Calculated properties

- reaction 1/2 [CoCl2]2(g) + 5/3 SiH3N(CH3)2(g) → CoSi(s) + 2/3 SiCl3N(CH3)2(g) + CH3NCH2(g) + 3 H2(g): ωB97M(2) with measured sublimation enthalpies and rev-vdW-DF2's formation energy of the solid (remark: the same calculation in ωB97M-V missed its lab check) ΔH(298 K) of reaction -1.94 eV
- reaction Ti(N(CH3)2)3Cp(g) + 2/3 Si3H8(g) → TiSi2(s) + CpH(g) + 3 CH3NCH2(g) + 11/3 H2(g): ωB97M-V with measured sublimation enthalpies and rev-vdW-DF2's formation energy of the solid (remark: this method missed its lab check) ΔH(298 K) of reaction 2.61 eV
- reaction CoCp2(g) + 20/3 O3(g) → Co(s) + 10 CO2(g) + 5 H2(g): ωB97M(2) with measured sublimation enthalpies (remark: the same calculation in ωB97M-V missed its lab check) ΔH(298 K) of reaction -54.28 eV
- reaction 2 Ni(dmap)2(g) + 7 Al(CH3CH(CH2)CH3)3(g) → Ni2Al3(s) + 4 Al(CH3CH(CH2)CH3)2(dmap)(g) + 13 CH3C(CH2)CH3(g) + 13/2 H2(g), dmap: 1-dimethylamino-2-propoxide: CCSD(T) with measured sublimation enthalpies and rev-vdW-DF2's formation energy of the solid ΔH(298 K) of reaction -2.52 eV
- the reaction Al(CH3CH(CH2)CH3)3(g) + Ru(EtCp)2(g) → RuAl(s) + 7/4 EtCpH(g) + 3 CH3C(CH2)CH3(g) + 7/8 C2H4(g), EtCpH: 1-ethylcyclopentadiene: ωB97M(2) with measured sublimation enthalpies and rev-vdW-DF2's formation energy of the solid (remark: the same calculation in ωB97M-V missed its lab check) ΔH(298 K) of reaction 2.06 eV
- reaction WH2Cp2(g) + 4 CH3CH2OH(g) → W(s) + 4 CH3CHO(g) + 5 C2H4(g): ωB97M(2) with measured sublimation enthalpies (remark: the same calculation in ωB97M-V missed its lab check) ΔH(298 K) of reaction 3.50 eV
- 5 Mo(CO)6(g) + Si3H8(g) → Mo5Si3(s) + 30 CO(g) + 4 H2(g): CCSD(T) with measured sublimation enthalpies and rev-vdW-DF2's formation energy of the solid ΔH(298 K) of reaction 8.69 eV
- reaction Rh(MeCp)(chd)(g) + 33/4 O2(g) → Rh(s) + C6H6(g) + 6 CO2(g) + 9/2 H2O(g), chd: 1,3-cyclohexadiene: ωB97M(2) with measured sublimation enthalpies (remark: the same calculation in ωB97M-V missed its lab check) ΔH(298 K) of reaction -36.05 eV